DFT results

crystal, space group, system, method, remark, quadrupole coupling eQVzz/h of ⁷³Ge [MHz], net spin on the atom (in its Voronoi cell) [electrons]
α-quartz GeO₂, P3₁21, "F incorporated on the O sublattice complexed with a H interstitial, charge +1, spin 1/2, about C1 symmetry, nucleus: Ge with 3 O at 1.76 to 1.94 Å, part of the defect and with the most spin", r2SCAN on HSE06 geometries, this charge is never the stable one, -63.8, 0.461
monoclinic ZrO₂, P2₁/c, "Ge incorporated on the Zr sublattice complexed with Si incorporated on the Zr sublattice, charge -1, spin 1/2, about C1 symmetry, nucleus: Ge with 3 O at 1.82 to 1.87 Å, part of the defect and with the most spin", DD-PBE0 on HSE06 geometries, this charge is never the stable one, 33.1, 0.474
beta-Ga2O3, C2/m, "Be on Ga's site next to Ge on Ga's site, charge +1, spin 1/2, on the Ga site with 4 O at a mean 1.84 Å and the Ga site with 4 O at a mean 1.84 Å, about C1 symmetry, nucleus: Ge with 4 O at 1.76 to 1.78 Å, part of the defect, 3.35 Å from the atom with the most spin", r2SCAN on HSE06 geometries, -, -26.6, 0.000